First-principles data

adsorbate-free Rh (111) facet, surface Rh atom (bonded to 9 Rh, and to Cl and Nb of the adsorbate; 0.2 Å above the adsorbate-free surface's top heavy atom; one of 2 alike) beside intact adsorbed NbCl5, coverage = 1.01/nm2 by r²SCAN on r²SCAN+rVV10 geometries (remark: at best metastable, as a reacted form is lower) → Bader atomic charge q(Rh) in the electronic ground state -0.01 e, final-state partial charge on Rh from Bader analysis, including the charge of the core hole -0.12 e